| compound | symmetry | case | functional | remark | formation energy [eV] |
|---|---|---|---|---|---|
| Cd<sub>3</sub>Zn<sub>3</sub>S<sub>4</sub>Te<sub>2</sub> | P3m1, #156 | neutral tellurium on the sulfur site (site 2 of 4), 36-atom cell, from the pure elements | PET-OMAD-S (machine-learned potential) | - | 0.91 |
| Pt3TeS2Se3 | P3m1 | neutral Se interstitial, 36-atom cell, from the pure elements | r2SCAN | doubtful: it includes the strain energy of another functional's geometry | 2.20 |
| Mg-Ag-Ga compound Mg<sub>2</sub>AgGa<sub>8</sub> | P4/mmm, #123 | neutral gallium-site vacancy (site 2 of 3), 33-atom cell, from the pure elements | MS-PBEl | doubtful: it includes the strain energy of another functional's geometry | 0.68 |
| stannite MgCu<sub>2</sub>SnSe<sub>4</sub> | - | neutral magnesium on the copper site, 32-atom cell, from the pure elements | PBEsol+D3 | doubtful: it includes the strain energy of another functional's geometry | -1.74 |
| Hf-Pd-Ga compound HfPd<sub>3</sub>Ga<sub>2</sub> | P-3m1, #164 | neutral gallium-site vacancy (next to 3 Ga, 3 Hf and 8 Pd), 36-atom cell, from the pure elements | PBEsol | - | 1.41 |
| KCrC<sub>4</sub>H<sub>4</sub>O<sub>10</sub> | C2/m, #12 | neutral interstitial fluorine, 40-atom cell, from the pure elements | HSE06 | - | -0.39 |
| Ti<sub>4</sub>Pt<sub>4</sub>GeSi<sub>3</sub> | I-42m, #121 | neutral titanium on the platinum site, 24-atom cell, from the pure elements | r2SCAN | - | 4.74 |
| Ca<sub>2</sub>Cu<sub>2</sub>AsSb | P-6m2, #187 | neutral interstitial hydrogen, 24-atom cell, from the pure elements | PBEsol | - | 0.17 |
| Zr-Fe-Ga compound ZrFe<sub>5</sub>Ga<sub>7</sub> | C2, #5 | neutral gallium-site vacancy (next to 6 Fe, 7 Ga and 1 Zr), 26-atom cell, from the pure elements | rMS-RPBEl | doubtful: it includes the strain energy of another functional's geometry | 1.96 |
| Pb5CdSe3Te3 | Pmm2 | neutral Pb vacancy (site 5 of 5), 24-atom cell, from the pure elements | r²SCAN+rVV10 | - | 2.13 |
| PbCd3SeTe3 | Pmm2 | neutral Se-on-Te antisite (next to 3 Cd and 1 Pb), 32-atom cell, from the pure elements | PBEsol | - | -0.36 |
| V-W compound VW | Fd-3m, #227 | neutral vanadium on the tungsten site, 32-atom cell, V-rich | PET-OMAD-S (machine-learned potential) | - | -0.01 |
| strontium palladium indium germanide Sr<sub>2</sub>Pd<sub>3</sub>InGe<sub>4</sub> | P-4m2, #115 | neutral strontium-site vacancy, 30-atom cell, from the pure elements | SevenNet-l3i5 (machine-learned potential) | - | 2.94 |
| Cr-Au compound CrAu<sub>2</sub> | I4/mmm, #139 | neutral gold-site vacancy, 24-atom cell, Au-rich | PET-OMat-S (machine-learned potential) | - | 1.13 |
| Nb-Pt-Au compound Nb<sub>2</sub>Pt<sub>9</sub>Au | P4/mmm, #123 | neutral platinum on the niobium site, 24-atom cell, from the pure elements | r2SCAN | - | 3.36 |
| indium gallium aluminum phosphide InGa<sub>5</sub>Al<sub>2</sub>P<sub>8</sub> | Pm, #6 | neutral interstitial hydrogen, 32-atom cell, from the pure elements | HSE06 | doubtful: it includes the strain energy of another functional's geometry | 2.37 |
| barium platinum gold phosphide Ba<sub>6</sub>PtAu<sub>2</sub>P | R3, #146 | neutral gold on the phosphorus site, 40-atom cell, from the pure elements | MACE-MPA-0 (machine-learned potential) | - | 0.42 |
| vanadium tantalum carbide VTaC<sub>2</sub> | P4mm, #99 | neutral vanadium on the tantalum site (site 2 of 3), 48-atom cell, from the pure elements | PBEsol | - | 0.27 |
| GaAl<sub>7</sub>P<sub>7</sub>As | Cm, #8 | neutral interstitial lithium, 32-atom cell, from the pure elements | optB88-vdW | doubtful: it includes the strain energy of another functional's geometry | 0.50 |
| Ba-Ca-Zn-Sn compound BaCaZn<sub>2</sub>Sn<sub>2</sub> | P-3m1, #164 | neutral barium-site vacancy, 24-atom cell, from the pure elements | OFR2 | doubtful: it includes the strain energy of another functional's geometry | 3.38 |
| indium gallium arsenide In<sub>5</sub>Ga<sub>3</sub>As<sub>8</sub> | P3m1, #156 | neutral gallium on the indium site (site 3 of 3), 32-atom cell, from the pure elements | vdW-DF2 | doubtful: it includes the strain energy of another functional's geometry | -0.67 |
| Sr2ScO3F | P4/nmm | neutral Sr vacancy (22-fold site), 28-atom cell, from the pure elements | PBEsol | - | 8.95 |
| Ca-Ir-Rh compound Ca<sub>2</sub>IrRh<sub>3</sub> | R-3m, #166 | neutral rhodium on the iridium site, 24-atom cell, from the pure elements | PBEsol | - | 0.07 |
| BaIr | P63/mmc | neutral Ir vacancy, 32-atom cell, Ba-rich | r²SCAN+D3(BJ)+SOC | doubtful: it includes the strain energy of another functional's geometry | 1.34 |
| Hf<sub>6</sub>Zr<sub>2</sub>C<sub>3</sub>N<sub>5</sub> | Cm, #8 | neutral zirconium on the hafnium site (site 1 of 6), 48-atom cell, from the pure elements | PBEsol | - | -0.15 |
| scandium indium aluminum nitride Sc<sub>4</sub>In<sub>2</sub>AlN<sub>7</sub> | Imm2, #44 | neutral nitrogen-site vacancy (site 4 of 7), 28-atom cell, from the pure elements | r2SCAN | - | 3.45 |
| copper indium telluride (CuInTe<sub>2</sub>) | R3m, #160 | neutral indium-site vacancy, 28-atom cell, from the pure elements | rev-vdW-DF2 | doubtful: it includes the strain energy of another functional's geometry | 0.67 |
| magnesium platinum aluminum silicide Mg<sub>2</sub>Pt<sub>4</sub>AlSi<sub>3</sub> | P-4m2, #115 | neutral aluminum-site vacancy, 40-atom cell, from the pure elements | r2SCAN | - | 1.48 |
| Sc3IrO | Cmcm | neutral Ir-on-Sc antisite (15-fold site), 30-atom cell, from the pure elements | r2SCAN | - | 1.35 |
| Ta-Rh compound Ta<sub>4</sub>Rh<sub>3</sub> | P6/mmm, #191 | neutral rhodium-site vacancy, 28-atom cell, Rh-rich | OFR2 | doubtful: it includes the strain energy of another functional's geometry | 3.26 |
| GaAl2Sb3 | P2 | neutral Ga vacancy, 24-atom cell, from the pure elements | PBEsol | - | 2.35 |
| Hf4Zr3C2N5 | P1 | neutral Hf-on-Zr antisite (site 2 of 3), 42-atom cell, from the pure elements | PBEsol | - | -0.04 |